one Pt atom on a perfect, vacancy-free 1H-MoTe₂ ML sheet (freestanding), relaxed adsorption geometry; r2SCAN+rVV10; electrons lost by Pt according to Bader charge analysis: -0.50 e; Hirshfeld spin moment of Pt: 0.00 μB; total magnetization: 0 μB; distance of closest approach between Pt and Te atoms: 2.52 angstrom; distance of closest approach between Pt and Mo atoms: 2.81 angstrom
amorphous Al₂O₃ sandwiched between two Pt(111) electrodes, Pt atom (bonded to 9 Pt at 2.70 to 2.92 Å; in the electrode's outer plane) in a stack; r2SCAN (remark: one small model of the interface); ground-state Bader charge of Pt: 0.00 e
TaSi₂ (P6₂22, No. 180), vacancy-assisted platinum migration, Ta-site substitutional–vacancy pair, vacancy also on the Ta site; r2SCAN; Bader charge on Pt at the saddle point: -1.22 e; magnetic moment of Pt at the transition state: 0.0 μB; transition-state relaxation volume: 3.6 Å³; minimum Pt-Si distance at the transition state: 2.49 angstrom; minimum Pt-Ta distance at the transition state: 3.08 angstrom
interstitial Pt in amorphous Ti₄₂C₁₇N₄₁, initial guess: largest voids, structure relaxed, mean across sites; r2SCAN (remark: a learned potential made the glass); electrons lost by Pt at the lowest-barrier hop's transition state (Bader analysis): -0.45 e; VB(Pt) at the TS of the lowest-Ea hop: 22.6 Å³; magnetic moment of Pt at the easiest hop's saddle: 0.0 μB; first-neighbor distance of Pt at the saddle of the hop with the lowest activation energy: 2.11 angstrom
Ag (Fm-3m, No. 225), Pt_Ag at the unstable stacking fault along the 1/6[11-2] slip path on (111); r2SCAN; platinum Bader net charge at the nearest site to the fault plane: -0.53 e; nearest-neighbor distance of Pt on the site nearest the fault plane: 2.816 angstrom; Bader charge on Pt in the bulk-like region far from the fault: -0.53 e; nearest-neighbor distance of Pt far from the fault: 2.88 angstrom; relaxation volume far from the fault: -3.0 Å³
clean Pt(111) surface, surface Pt atom (bonded to 9 Pt; level with the surface's top heavy atom; one of 16 alike); r2SCAN on r2SCAN+rVV10 geometries; ground-state Bader charge of Pt: -0.05 e; Q_Bader of Pt (final state, incl. core-hole charge): -0.01 e
one Pt atom on free-standing monolayer 1H-MoS2 with a 21.8° tilt boundary of pentagons and heptagons, with Mo-Mo bonds, where it lands; r2SCAN+rVV10; electrons lost by Pt according to Bader charge analysis: -0.34 e; Hirshfeld spin moment of Pt: 0.00 μB; total magnetization: 0 μB; distance of closest approach between Pt and S atoms: 2.30 angstrom; distance of closest approach between Pt and Mo atoms: 2.58 angstrom
Ru (P6₃/mmc, No. 194), Pt_Ru at the unstable stacking fault along the 1/3[-12-10] slip path on (10-10); r2SCAN; platinum Bader net charge at the nearest site to the fault plane: -0.56 e; nearest-neighbor distance of Pt on the site nearest the fault plane: 2.59 angstrom; Bader charge on Pt in the bulk-like region far from the fault: -0.57 e; nearest-neighbor distance of Pt far from the fault: 2.669 angstrom; relaxation volume far from the fault: 1.6 Å³
lone platinum atom on a free-standing one-layer 1T-PtSe₂ membrane with two Se vacancies, one in each face and as near each other as possible, relaxed adsorption geometry; r2SCAN+rVV10; electrons lost by Pt according to Bader charge analysis: -0.11 e; Hirshfeld spin moment of Pt: 0.00 μB; total magnetization: 0 μB; shortest Pt-Pt separation: 2.54 angstrom
Cu (Fm-3m, No. 225), (111) cleavage through a layer of substitutional Pt on Cu sites, 4.52 Pt atoms/nm² (1 per 4 primitive in-plane cells), charge-neutral supercell, cleavage plane between atomic layers 2.06 Å apart, Pt in the crystal prior to cleavage; r2SCAN; QTAIM atomic charge q(Pt): -0.73 e; shortest platinum-copper distance: 2.527 angstrom; expansion perpendicular to the sheet: 0.12 angstrom
AlRu (Pm-3m, No. 221), vacancy-assisted platinum migration, Al-site substitutional–vacancy pair, vacancy also on the Al site; r2SCAN (remark: a structure wasn't relaxed in its final electronic state); QTAIM charge of Pt in the ground-state configuration: -0.73 e; local magnetic moment on Pt in the most stable configuration: 0.02 μB; ground-state relaxation volume: 0.2 Å³; shortest Pt–Ru interatomic distance in the most stable configuration: 2.57 angstrom; shortest Pt–Al interatomic distance in the most stable configuration: 2.84 angstrom
MoSi₂ (I4/mmm, No. 139), vacancy-assisted platinum migration, Si-site substitutional–vacancy pair, vacancy also on the Si site; r2SCAN; QTAIM charge of Pt in the ground-state configuration: -0.99 e; local magnetic moment on Pt in the most stable configuration: 0.0 μB; ground-state relaxation volume: 1.8 Å³; shortest Pt–Mo interatomic distance in the most stable configuration: 2.53 angstrom; shortest Pt–Si interatomic distance in the most stable configuration: 2.55 angstrom
one Pt atom on substrate-free monolayer 1H-MoSe₂ with a Mo-centred vacancy including three of its first-shell Se atoms (cut from the top face), adsorbed from above; r2SCAN+rVV10; electrons lost by Pt according to Bader charge analysis: -0.38 e; Hirshfeld spin moment of Pt: 0.00 μB; total magnetization: 0 μB; distance of closest approach between Pt and Se atoms: 2.41 angstrom; distance of closest approach between Pt and Mo atoms: 2.95 angstrom